Calculated properties

## bare WC(0001), ending in W, ordered monolayer of the carboxylic acid C19H38O2 (R-COOH → RCOO* + ½ H2, R = octadecyl)
optB88-vdW on rev-vdW-DF2 geometries results
remark: this kind of calculation missed its lab check; at one density or more, a carboxylate has bent over, and binds through its carbon too
energetically most favorable coverage on a per-molecule basis (out of 3.9, 4.55 and 5.47): 5.47 molecules/nm²

## bare Rh(111) surface, ordered monolayer of the phosphonic acid C11H23O3P (R-PO(OH)2 → RPO3H* + ½ H2, R = undec-10-enyl)
optB88-vdW on rev-vdW-DF2 geometries results
remark: this kind of calculation missed its lab check
energetically most favorable coverage on a per-molecule basis (out of 3.22, 4.02 and 4.6): 4.02 molecules/nm²

## bare Au(111), ordered monolayer of the carboxylic acid C8H8O2 (R-COOH → RCOO* + ½ H2, R = benzyl)
rev-vdW-DF2 results
remark: this kind of calculation missed its lab check; without the herringbone reconstruction
energetically most favorable coverage on a per-molecule basis (out of 3.43, 3.92 and 4.58): 3.43 molecules/nm²

## hydrogen-terminated silicon (111) surface with a single hydrogen atom on every outermost silicon atom, ordered monolayer of the alkene C8H3F5 (Si-H* + R-CH=CH2 → Si-CH2CH2R*, R = pentafluorophenyl)
BEEF-vdW on rev-vdW-DF2 geometries results
remark: this kind of calculation missed its lab check
energetically most favorable coverage on a per-molecule basis (out of 2.61, 3.13 and 3.91): 3.91 molecules/nm²

## pristine AlN(10-10), ordered monolayer of the sulfonic acid C10H5F17O3S (R-SO3H → RSO3* + H*, R = 1H,1H,2H,2H-perfluorodecyl, H* on a surface anion)
r2SCAN+rVV10 on rev-vdW-DF2 geometries results
remark: this kind of calculation missed its lab check
energetically most favorable coverage on a per-molecule basis (out of 2.16, 2.59 and 3.24): 3.24 molecules/nm²

## bare Pd(111) surface, ordered monolayer of the phosphonic acid C4H11O3P (R-PO(OH)2 → RPO3H* + ½ H2, R = butyl)
rev-vdW-DF2 results
remark: this kind of calculation missed its lab check; r2SCAN+rVV10's magnetism here may be an artefact
energetically most favorable coverage on a per-molecule basis (out of 3.81, 4.36 and 5.09): 3.81 molecules/nm²

## bare θ-TaN(0001), Ta termination, ordered monolayer of the amine C8H19N (R-NH2 → RNH2*, R = octyl)
rev-vdW-DF2 results
remark: this kind of calculation missed its lab check
energetically most favorable coverage on a per-molecule basis (out of 3.84, 4.48 and 5.38): 3.84 molecules/nm²

## uncovered (110) surface of GeO2 with the rutile structure, ordered monolayer of the phosphonic acid C18H39O3P (R-PO(OH)2 → RPO3H* + H*, R = octadecyl, H* on a surface anion)
r2SCAN+rVV10 on rev-vdW-DF2 geometries results
remark: this kind of calculation missed its lab check; sensitive to the slab's thickness; at one density or more, not every molecule is bonded to the surface; at one density or more, protons moved, so the layer isn't quite the equation's product
energetically most favorable coverage on a per-molecule basis (out of 2.8, 3.74 and 4.2): 2.80 molecules/nm²

## pristine TiN(100), ordered monolayer of the thiol C11H22S (R-SH → RS* + ½ H2, R = undec-10-enyl)
rev-vdW-DF2 results
remark: this kind of calculation missed its lab check
energetically most favorable coverage on a per-molecule basis (out of 3.2, 3.74 and 4.48): 3.20 molecules/nm²

## unpassivated (10-10) face of wurtzite ZnO, ordered monolayer of the alcohol C18H38O (R-OH → RO* + H*, R = octadecyl, H* on a surface anion)
optB88-vdW on rev-vdW-DF2 geometries results
remark: this kind of calculation missed its lab check; at one density or more, protons moved, so the layer isn't quite the equation's product
energetically most favorable coverage on a per-molecule basis (out of 2.98, 3.98 and 4.47): 4.47 molecules/nm²

## bare Al(111) surface, ordered monolayer of the alcohol C8H18O (R-OH → RO* + ½ H2, R = octyl)
rev-vdW-DF2 results
remark: this kind of calculation missed its lab check
energetically most favorable coverage on a per-molecule basis (out of 3.63, 4.15 and 4.84): 3.63 molecules/nm²

## bare tetragonal SrTiO3(001), SrO-ended, ordered monolayer of the thiol C10H5F17S (R-SH → RS* + H*, R = 1H,1H,2H,2H-perfluorodecyl, H* on a surface anion)
r2SCAN+rVV10 on rev-vdW-DF2 geometries results
remark: this kind of calculation missed its lab check
energetically most favorable coverage on a per-molecule basis (out of 1.65, 2.2 and 3.3): 1.65 molecules/nm²

## bare NiAl(110), ordered monolayer of the carboxylic acid C5H10O2 (R-COOH → RCOO* + ½ H2, R = butyl)
optB88-vdW on rev-vdW-DF2 geometries results
remark: this kind of calculation missed its lab check
grafting density that minimizes the energy per molecule (candidates 3.46 and 4.33): 4.33 molecules/nm²

## pristine Cu2O(111), ordered monolayer of the carboxylic acid C8H8O2 (R-COOH → RCOO* + H*, R = benzyl, H* on a surface anion)
optB88-vdW on rev-vdW-DF2 geometries results
remark: this kind of calculation missed its lab check; a non-stoichiometric surface may be more stable; at one density or more, not every molecule is bonded to the surface; at one density or more, protons moved, so the layer isn't quite the equation's product; at one density or more, includes a rearrangement of the surface
grafting density that minimizes the energy per molecule (candidates 3.23 and 4.84): 3.23 molecules/nm²

## bare W(110), ordered monolayer of the thiol C18H38S (R-SH → RS* + ½ H2, R = octadecyl)
optB88-vdW on rev-vdW-DF2 geometries results
remark: this kind of calculation missed its lab check
energetically most favorable coverage on a per-molecule basis (out of 3.54, 4.04 and 4.72): 4.72 molecules/nm²

## 4H-SiC(0001), with one OH on each top Si atom, ordered monolayer of the aminosilane C10H16F9NSi (O-H* + R-SiMe2(NMe2) → O-SiMe2R* + HNMe2, R = 1H,1H,2H,2H-perfluorohexyl)
BEEF-vdW on rev-vdW-DF2 geometries results
remark: this kind of calculation missed its lab check; on the hexagonally stacked one of this polytype's two terraces
energetically most favorable coverage on a per-molecule basis (out of 2.04, 2.44 and 3.05): 2.04 molecules/nm²